Computed values

Compound; Space group; System; Method; Remark; Result
ScPtLi2; P4/mmm; at 10 GPa; mBEEF; -; calculated energy band gap 0.00 eV
LaTi₂CoIr; Cmcm; -; DFT-HSE06; -; volume per atom 18.6 Å^3/atom
FrAg₄Br₅; Immm; on the lattice of FrK4Br5; PET-MAD-S 1.6 (machine-learned potential); without LO-TO splitting; top zone-centre optical mode 180 cm^-1
ZrNb₂MoS₈; P3m1; -; vdW-DF-cx; doubtful: it includes the strain energy of another functional's geometry; ΔHf -1.27 eV/atom